[DFT-r2SCAN] CdGeO₇SiSn [P1, #1] (remark: doubtful: it includes the strain energy of another functional's geometry): energy of mixing from CdSnGe2O7 and CdSnSi2O7 in the C2 structure = 2.306 meV/atom